Computed values

| Crystal | Space group | Theory | Density [g/cm³] | Mean distance to the nearest neighbour [Å] | Lattice constant a [Å] | Lattice constant c [Å] | Shortest distance from Ru to another atom [Å] |
|---|---|---|---|---|---|---|---|
| ruthenium silicide (RuSi2) | I4/mmm, #139 | DFT-PBE | 6.559 | 2.506 | 3.243 | 7.569 | 2.540 |